Computed values

formula	system	method	remark	transition level above valence band of amorphous In2O3 (+2/+1) [eV]
interstitial O near the interface of amorphous HfO2 on amorphous In2O3	0.0 Å into the amorphous HfO2 from interface 1, bonded to 1 Hf + 2 O at charge +2, bonded to 2 Hf + 1 In at charge -2	HISS	one site in one model; not converged with the cell's size; the same calculation in HSE06 missed its lab check	1.34